formula, symmetry, case, theory, remark, result
Mn₄CoIr₃, "I4/mmm, #139", -, DFT-PBEsol, without LO-TO splitting, top optical phonon 300 cm⁻¹
SrScAgTe₃, "C2/m, #12", -, WC, -, energy of formation -1.1 eV per atom
Y₃GaSe₄S₂, "P1, #1", +2.4% (001) biaxial strain, DFT-r2SCAN, -, lattice constant a 6.814 Å; lattice constant b 8.954 Å; lattice constant c 8.653 Å; density 4.622 g/cm³; mean distance to the nearest neighbour 2.566 Å; shortest distance from Ga to its first shell of neighbours 2.298 Å
Pt3Pd2Cu, P-3m1, at 9 GPa, DFT-PBEsol, -, reflectance at 589 nm 74.28 %; refractive index at 589 nm 1.969; extinction coefficient at 589 nm 4.670; refractive index at 193 nm 1.309; extinction coefficient at 193 nm 1.454